Computed values

r2SCAN meta-GGA run on hexagonal Sc2Co3Al (P63/mmc), (10-12)-oriented surface finished: surface energy = 1.9 J/m²
r2SCAN meta-GGA run on orthorhombic Cs2CuBi (Cmcm), (110)-oriented surface finished: surface energy = 0.2 J/m²
r2SCAN meta-GGA run on cubic Co2ZrGe (Fm-3m), (210)-oriented surface finished: surface energy = 2.2 J/m²
r2SCAN meta-GGA run on cubic Pt2Sc2O7 (Fd-3m), (211)-oriented surface (remark: may be polar) finished: surface energy = 2.1 J/m²
r2SCAN meta-GGA run on tetragonal Zn2GeTe4 (I-4), (112)-oriented surface (remark: may be polar) finished: surface energy = 0.4 J/m²
r2SCAN+rVV10 run on orthorhombic CsGaC9Te2 (Fmmm), (001)-oriented surface finished: surface energy = 0.1 J/m²
r2SCAN meta-GGA run on triclinic Zn2Ga2S5 (P1), (32-2)-oriented surface finished: surface energy = 0.6 J/m²
r2SCAN meta-GGA run on TaNbWRe (F-43m), (110) surface finished: surface energy = 3.2 J/m²
r2SCAN meta-GGA run on Nb6O13 (C2/m), (001) surface finished: surface energy = 0.8 J/m²
r2SCAN meta-GGA run on monoclinic Ta3W5Mo4 (C2/m), (40-1)-oriented surface finished: surface energy = 3.3 J/m²
r2SCAN meta-GGA run on orthorhombic LaScGe (Pnma), (001)-oriented surface finished: surface energy = 1.1 J/m²
r2SCAN meta-GGA run on Sr2Ge (P-62m), (10-11) surface finished: surface energy = 0.6 J/m²